monoclinic In2AsSb (C2/m) | PBEsol | density of electronic states g(E) within roughly 0.2 eV on either side of the Fermi level: 0.513 states/eV per atom
tetragonal Ba4SrAu2O8 (I4/mmm), lanthanum substitutional on barium, substitution level 1/12 | r²SCAN (remark: doubtful: the moment doesn't fit the electron count, so bands are partly filled on this k-mesh) | total magnetization of the cell: 0.556 μB | highest spin magnetic moment among all atomic sites: 0.123 μB